Simulation summary

an O vacancy with added 2 H near the interface of amorphous Al2O3 on ZnO(11-20), 0.5 Å into the ZnO from interface 1 by r2SCAN meta-GGA (remark: one site in one model; a metastable level in HSE06; the same calculation in HSE06 missed its lab check) → transition level above valence band of ZnO (+1/0) 0.12 eV